Computed values

1. a bilayer of ZrSSe (S-Zr-Se from the bottom) on SnS2 in AbC AcB stacking, sites lettered from the bottom, anions in capitals, strained to a common lattice: HSE06-D3(BJ) on r2SCAN+rVV10 geometries (remark: not checked against measurements) electrostatic potential difference (vacuum above minus vacuum below) -8.7 mV